Calculated properties

When Ti3Mo3PtAl (R3) is calculated with TM, the density of states within about 0.2 eV of the Fermi level is 0.928 states/eV per atom.
We ran LDA on 1T-TaTe2 (P-3m1) and found that its density of states within about 0.2 eV of the Fermi level is 0.596 states/eV per atom and its mean Fermi velocity is 5.274 10⁵ m/s.
We ran WC on TaFeIr2 (I-4m2) (remark: not the ground state) and found that its density of states within about 0.2 eV of the Fermi level is 1.124 states/eV per atom, its mean Fermi velocity is 2.447 10⁵ m/s, its spin polarisation near the Fermi level is 1.94 % and its largest spin moment on one atom is 2.095 μB.
When Nb3Cu (Cmmm) is calculated with HSE06, the density of states within about 0.2 eV of the Fermi level is 0.630 states/eV per atom and the mean Fermi velocity is 4.988 10⁵ m/s.
We ran HSE06 on NiSi2 (Fm-3m) (+3.6% biaxial strain in the (111) plane, other dimensions held) and found that its density of states within about 0.2 eV of the Fermi level is 0.256 states/eV per atom, its mean Fermi velocity is 7.934 10⁵ m/s, its energy relative to the unstrained cell is 37.10 meV/atom and its mean in-plane stress, positive in tension is 11.82 GPa.
When cubic BaPt4Cd (F-43m) (using the BaPt4In cell parameters) is calculated with r²SCAN, the density of states within about 0.2 eV of the Fermi level is 0.707 states/eV per atom.
When tetragonal PtPdNi2Si2 (P4mm) (uniaxial strain ∥ [001]: +0.8%) is calculated with HSE06, the density of states within about 0.2 eV of the Fermi level is 0.104 states/eV per atom, the energy relative to the unstrained cell is 0.639 meV/atom and the uniaxial stress, positive in tension is 2.160 GPa.
We ran LDA (VWN) on tetragonal Co2NbSi2 (I4/mmm) (using the Co2HfSi2 cell parameters) and found that its density of states within about 0.2 eV of the Fermi level is 0.694 states/eV per atom.
When tetragonal Ni2Cu2Al (I4/mmm) ((001) biaxial strain, ε = -1%) is calculated with HSE06 (remark: doubtful: it relaxed to a cell whose proportions differ from the given one's by over 8%), the density of states within about 0.2 eV of the Fermi level is 0.208 states/eV per atom, the energy relative to the unstrained cell is 0.664 meV/atom and the mean in-plane stress, positive in tension is -1.128 GPa.
We ran r²SCAN+rVV10 on Ta2Mn (I4/mmm) and found that its density of states within about 0.2 eV of the Fermi level is 0.342 states/eV per atom and its mean Fermi velocity is 6.667 10⁵ m/s.
When MoRu2 (C2/c) is calculated with HSE06, the density of states within about 0.2 eV of the Fermi level is 0.625 states/eV per atom.
When cubic ordered Zr0.5Ti0.5Zn2 (F-43m) ((001) biaxial strain, ε = +2.25%) is calculated with BEEF-vdW, the density of states within about 0.2 eV of the Fermi level is 0.573 states/eV per atom, the spin polarisation near the Fermi level is -2.15 %, the largest spin moment on one atom is 1.184 μB, the energy relative to the unstrained cell is 8.917 meV/atom and the mean in-plane stress, positive in tension is 3.936 GPa.
As measured, unstrained VPt3 (phase not stated) has an ordered moment of 1 μB (for V, 1.7 K, atomically ordered). We ran HISS on L12 VPt3 (uniaxial strain ∥ [001]: -3%) and found that its density of states within about 0.2 eV of the Fermi level is 0.337 states/eV per atom, its spin polarisation near the Fermi level is 54.93 %, its largest spin moment on one atom is 1.987 μB, its energy relative to the unstrained cell is 11.33 meV/atom and its uniaxial stress, positive in tension is -7.768 GPa.
When hexagonal Lu2Sn (P63/mmc) is calculated with r²SCAN+SOC, the density of states within about 0.2 eV of the Fermi level is 1.141 states/eV per atom.
When rhombohedral Ga2Te3 (R-3m) is calculated with rVV10, the density of states within about 0.2 eV of the Fermi level is 0.420 states/eV per atom.
When Zn4Cu (I4/mmm) is calculated with r²SCAN, the density of states within about 0.2 eV of the Fermi level is 0.252 states/eV per atom.
When rutile IrO2 (uniaxial strain ∥ [110]: -2%) is calculated with GGA-PBEsol, the density of states within about 0.2 eV of the Fermi level is 0.464 states/eV per atom, the Drude plasma energy (mean over directions) is 3.939 eV, the resistivity times mean free path, ρλ (mean over directions) is 11.98 10⁻¹⁶ Ω m², the energy relative to the unstrained cell is 6.422 meV/atom and the uniaxial stress, positive in tension is -10.08 GPa.
When SnSi2 (I-4m2) (on the lattice of GeSi2) is calculated with LDA, the density of states within about 0.2 eV of the Fermi level is 0.043 states/eV per atom.
We ran r²SCAN on rhombohedral PbSn (R-3m) (uniaxial strain ∥ [1-100]: -1%) and found that its density of states within about 0.2 eV of the Fermi level is 0.160 states/eV per atom, its energy relative to the unstrained cell is 0.479 meV/atom and its uniaxial stress, positive in tension is -0.409 GPa.
We ran r²SCAN on rhombohedral Ti2Se3 (R-3c) ((0001) biaxial strain, ε = -0.5%) and found that its density of states within about 0.2 eV of the Fermi level is 0.634 states/eV per atom, its energy relative to the unstrained cell is 0.487 meV/atom and its mean in-plane stress, positive in tension is -0.534 GPa.
When cubic VMn3 (Pm-3m) is calculated with AM05+SOC, the density of states within about 0.2 eV of the Fermi level is 1.528 states/eV per atom.
When tetragonal ordered LiIn0.75Ga0.25 (P4/mmm) is calculated with HSE03 (remark: doubtful), the density of states within about 0.2 eV of the Fermi level is 0.260 states/eV per atom.
When trigonal Sc3N2 (P-3m1) is calculated with rSCAN, the density of states within about 0.2 eV of the Fermi level is 0.318 states/eV per atom.
When B19 TiPt (Pmma) (+1.12% shear, axes [100] and [010]) is calculated with HSE06, the density of states within about 0.2 eV of the Fermi level is 0.663 states/eV per atom, the mean Fermi velocity is 4.410 10⁵ m/s, the energy relative to the unstrained cell is 0.449 meV/atom and the shear stress is 0.835 GPa.